DFT-HSE06 predicts that AgCuIn2Se4 (I-4) has an average volume per atom of 26.5 Å3/atom. DFT-HSE06 gives CaMgNi2P2 (P-3m1) an average volume per atom of 15.2 Å3/atom.